DFT results

LDA run on TaCu2 (space group I4/mmm) finished: electronic density of states near the Fermi level (within about 0.2 eV) = 0.828 states/eV per atom, mean Fermi speed = 5.271 10⁵ m/s
r²SCAN run on tantalum(IV) carbide (space group P6_3mc), on the lattice of TaN finished: electronic density of states near the Fermi level (within about 0.2 eV) = 0.691 states/eV per atom
HSE06 run on NbGa (space group Pnma) finished: bulk modulus = 171 GPa
r²SCAN run on AgPb2GaS4 (space group Pmn2_1) finished: ΔHf = -0.57 eV/atom
HISS run on C6Cl2N2S4 (space group P21/c), at 6 GPa finished: calculated Eg = 0.95 eV
r2SCAN+D3(BJ) run on stibnite Sb2S3 (space group Pnma), +0.75% uniaxial strain along [001] finished: hole effective mass mh* harmonically averaged over directions = 0.611 m₀, E_strained − E_unstrained = 0.120 meV per atom, tension-positive uniaxial stress = 0.267 GPa
LAK run on AlTa3 (space group Immm) finished: electronic density of states near the Fermi level (within about 0.2 eV) = 0.669 states/eV per atom, mean Fermi speed = 3.687 10⁵ m/s
CHGNet 0.3.0 (machine-learned potential) run on CuAuBi2Te6 (space group Cm), +2.4% uniaxial strain along [001], other dimensions held (remark: doubtful: it relaxed to a cell whose proportions differ from the given one's by over 8%) finished: E_strained − E_unstrained = 1.632 meV per atom, tension-positive uniaxial stress = 0.624 GPa